{"compound": "Mg3 S1 Se2", "space_group": "Immm", "system": "at 10 GPa", "method": "r²SCAN", "calculated E_gap [eV]": 2.85}
{"compound": "Ba2Bi2O5", "space_group": "Ima2", "system": "on the lattice of Ba2In2O5", "method": "HSEsol+SOC", "calculated E_gap [eV]": 0.00}
{"compound": "RhCo4", "space_group": "I4/m", "method": "PBEsol+DMFT", "calculated E_gap [eV]": 0.00}
{"compound": "Pb3Ge5", "space_group": "Amm2", "system": "+0.75% biaxial strain in the (010) plane", "method": "HSE06", "calculated E_gap [eV]": 0.00}